In6GaBi (P4/mmm, No. 123), +1.5% biaxial strain parallel to (100) / optPBE-vdW / D(E) averaged from about 0.2 eV below to about 0.2 eV above EF: 0.459 states/eV per atom
Nb3Cr2Mo4 (P-3m1, No. 164) / HSE06 (remark: doubtful) / D(E) averaged from about 0.2 eV below to about 0.2 eV above EF: 0.554 states/eV per atom
PbHg3Te4 (Amm2, No. 38) / optB88-vdW / D(E) averaged from about 0.2 eV below to about 0.2 eV above EF: 0.263 states/eV per atom
Hf2ZrMoN2 (Amm2, No. 38), cell parameters taken from Hf2TiMoN2 / r2SCAN / D(E) averaged from about 0.2 eV below to about 0.2 eV above EF: 0.435 states/eV per atom
delta-Al3Ni2 (P-3m1), +3% shear strain between [1-100] and [11-20] / r2SCAN / D(E) averaged from about 0.2 eV below to about 0.2 eV above EF: 0.239 states/eV per atom / E_strain: 3.373 meV per atom / shear stress: 2.717 GPa
Hf3Zr3CoBi2 (P-62m, No. 189) / LDA / D(E) averaged from about 0.2 eV below to about 0.2 eV above EF: 0.769 states/eV per atom
MgLa3N (Pmmm, No. 47), -3% biaxial strain parallel to (010) / WC / D(E) averaged from about 0.2 eV below to about 0.2 eV above EF: 1.069 states/eV per atom
Ce2ZnNiN (P4/mmm) / r2SCAN / D(E) averaged from about 0.2 eV below to about 0.2 eV above EF: 1.826 states/eV per atom / Hill shear modulus: 45.49 GPa / isotropic Young's modulus in the Voigt–Reuss–Hill (VRH) scheme: 118.5 GPa / C11: 184.3 GPa / C12: 46.82 GPa / C13: 69.80 GPa
Sr2Ca3Pt2 (C2/m, No. 12) / mBEEF / D(E) averaged from about 0.2 eV below to about 0.2 eV above EF: 0.423 states/eV per atom
NbW5Mo (Fmm2, No. 42), +1% biaxial strain parallel to (010) / r2SCAN / D(E) averaged from about 0.2 eV below to about 0.2 eV above EF: 0.405 states/eV per atom / E_strain: 4.981 meV per atom / avg. in-plane stress (+ = tension): 4.825 GPa
Sc3TiSn2N2 (P3m1, No. 156) / r²SCAN+SOC / D(E) averaged from about 0.2 eV below to about 0.2 eV above EF: 0.386 states/eV per atom
MgHfCo2 (Fm-3m, No. 225) / LDA / D(E) averaged from about 0.2 eV below to about 0.2 eV above EF: 0.363 states/eV per atom / mean Fermi velocity ⟨vF⟩: 3.537 10⁵ m/s
ZnNi5 (Cmmm), +3% uniaxial strain along [100] / HSE06 / D(E) averaged from about 0.2 eV below to about 0.2 eV above EF: 0.342 states/eV per atom / spin polarisation in the vicinity of the Fermi level: -40.56 % / largest atomic spin magnetic moment: 0.795 μB
Ca2LaPt2PdGa3 (Amm2, No. 38) / r²SCAN+SOC / D(E) averaged from about 0.2 eV below to about 0.2 eV above EF: 0.523 states/eV per atom
TiAg2Al (Fm-3m), on the lattice of TiCu2Al / r2SCAN / D(E) averaged from about 0.2 eV below to about 0.2 eV above EF: 0.475 states/eV per atom / mean Fermi velocity ⟨vF⟩: 4.702 10⁵ m/s / Hill shear modulus: 63.07 GPa / isotropic Young's modulus in the Voigt–Reuss–Hill (VRH) scheme: 176.9 GPa / C11: 318.4 GPa / C12: 294.4 GPa
Fe6Si (R-3m, No. 166), at a pressure of 2.5 GPa / r2SCAN / D(E) averaged from about 0.2 eV below to about 0.2 eV above EF: 0.612 states/eV per atom / spin polarisation in the vicinity of the Fermi level: -36.79 % / largest atomic spin magnetic moment: 2.539 μB
Ni3Ag (Pm-3m, No. 221) / LDA (remark: doubtful) / D(E) averaged from about 0.2 eV below to about 0.2 eV above EF: 1.628 states/eV per atom / mean Fermi velocity ⟨vF⟩: 2.133 10⁵ m/s
Ti4PtCu3 (Pmm2, No. 25) / MGGAC / D(E) averaged from about 0.2 eV below to about 0.2 eV above EF: 0.563 states/eV per atom
Ta5Pb (Cmmm, No. 65) / PBEsol / D(E) averaged from about 0.2 eV below to about 0.2 eV above EF: 0.719 states/eV per atom / Hill shear modulus: 65.48 GPa / isotropic Young's modulus in the Voigt–Reuss–Hill (VRH) scheme: 176.1 GPa / isotropic Poisson ratio (VRH): 0.344 / polycrystalline longitudinal sound velocity: 4.066 km s⁻¹ / transverse acoustic velocity vT in polycrystalline form: 1.980 km s⁻¹
ordered Ta0.25Nb0.75As0.25P0.75 (Cm, No. 8), -4.5% biaxial strain parallel to (001) / TPSS / D(E) averaged from about 0.2 eV below to about 0.2 eV above EF: 0.134 states/eV per atom
Zr6Ge2N (P-31m, No. 162), -2% biaxial strain parallel to (11-20) / HISS / D(E) averaged from about 0.2 eV below to about 0.2 eV above EF: 0.415 states/eV per atom / E_strain: 4.621 meV per atom / avg. in-plane stress (+ = tension): -2.858 GPa
Sc2NiInO6 (R3, No. 146) / optB88-vdW / D(E) averaged from about 0.2 eV below to about 0.2 eV above EF: 0.358 states/eV per atom / spin polarisation in the vicinity of the Fermi level: 100 % / largest atomic spin magnetic moment: 0.753 μB
TaRuCoGa (F-43m, No. 216), (111) biaxial strain, ε∥ = +2%, ε⊥ = 0 / r2SCAN / D(E) averaged from about 0.2 eV below to about 0.2 eV above EF: 0.339 states/eV per atom / mean Fermi velocity ⟨vF⟩: 3.835 10⁵ m/s / spin polarisation in the vicinity of the Fermi level: 95.07 % / largest atomic spin magnetic moment: 1.214 μB / local orbital moment on the most magnetic species: 0.049 μB / E_strain: 17.67 meV per atom
Sn4C3O (Cmmm, No. 65) / TPSS / D(E) averaged from about 0.2 eV below to about 0.2 eV above EF: 0.196 states/eV per atom
Ag8Co (I4/mmm, No. 139) / PBEsol (remark: not the ground state) / D(E) averaged from about 0.2 eV below to about 0.2 eV above EF: 0.596 states/eV per atom / spin polarisation in the vicinity of the Fermi level: -55.33 % / Hill shear modulus: 32.35 GPa / isotropic Young's modulus in the Voigt–Reuss–Hill (VRH) scheme: 89.19 GPa / C11: 182.7 GPa / C12: 76.17 GPa
Ta2Re (I4/mmm, No. 139), cell parameters taken from Ta2Cr / HSE12 / D(E) averaged from about 0.2 eV below to about 0.2 eV above EF: 0.237 states/eV per atom / mean Fermi velocity ⟨vF⟩: 9.830 10⁵ m/s / Hill shear modulus: 175.8 GPa / isotropic Young's modulus in the Voigt–Reuss–Hill (VRH) scheme: 448.9 GPa / C11: 625.1 GPa / C12: 194.7 GPa
Sc2Te (P63mc, No. 186) / WC / D(E) averaged from about 0.2 eV below to about 0.2 eV above EF: 1.408 states/eV per atom
Sr2WO4 (I4/mmm) / r2SCAN / D(E) averaged from about 0.2 eV below to about 0.2 eV above EF: 0.310 states/eV per atom
Sc2FeRu3C2P2 (Cm, No. 8), +1.6% biaxial strain parallel to (100) / PBEsol / D(E) averaged from about 0.2 eV below to about 0.2 eV above EF: 0.394 states/eV per atom / E_strain: 5.257 meV per atom / avg. in-plane stress (+ = tension): 4.211 GPa
VPbGe (P3112, No. 151) / r2SCAN / D(E) averaged from about 0.2 eV below to about 0.2 eV above EF: 0.412 states/eV per atom / spin polarisation in the vicinity of the Fermi level: -14.32 % / largest atomic spin magnetic moment: 1.111 μB
Cu4In2Sn (R-3m, No. 166) / r2SCAN / D(E) averaged from about 0.2 eV below to about 0.2 eV above EF: 0.301 states/eV per atom
Ca2CuGe2 (C2/m, No. 12), +1% uniaxial deformation along [100] / PBEsol / D(E) averaged from about 0.2 eV below to about 0.2 eV above EF: 0.320 states/eV per atom / E_strain: 0.524 meV per atom / uniaxial normal stress (compression negative): 0.944 GPa